First-principles data

Q: What does revTPSS give for MgAlGaTe4 (space group No. 5) (remark: doubtful: it includes the strain energy of another functional's geometry)?
A: The ΔH_mix relative to MgGa2Te4 (I-4) and MgAl2Te4 (I-4) is 1.994 meV per atom.